First-principles data

Formula, Space group, System, Theory, Remark, Result
ordered Ge0.5Si0.5O2, No. 18, "(010) surface, 7.0 Å thick", PBEsol, doubtful: it includes the strain energy of another functional's geometry, surface energy 1.43 J/m2
SrCuMnAs2, No. 119, "(100) surface, 8.1 Å thick", PBEsol, -, work function 3.99 eV
RbKH2, R-3m, "(11-20) surface, 4.1 Å film", PBE+D3(BJ), -, ionization potential 3.42 eV
δ′-niobium nitride, -, "neutral N monovacancy (V_N), 36-atom supercell, Nb-rich conditions", PET-MAD-S 1.6 (machine-learned potential), -, formation energy -0.72 eV
CaS, I4/mmm, "neutral S vacancy, under -1.5% of biaxial strain in the (001) plane, 32-atom cell, Ca-rich", PBE, -, formation energy 0.41 eV
AgBiS, Pnma, "(010) surface, 4.4 Å film", PBE, -, mean distance to the nearest neighbour 2.458 Å; distance between the film's outermost nuclei 3.209 Å; shortest distance between two atoms 2.371 Å
MoAsBr, No. 160, "free-standing 2D crystal, layer count 4", rev-vdW-DF2, doubtful, work function 5.95 eV
cadmium chloride, No. 166, "free-standing 2D crystal, layer count 2", PBE+D3(BJ), -, cleavage energy 0.20 J/m2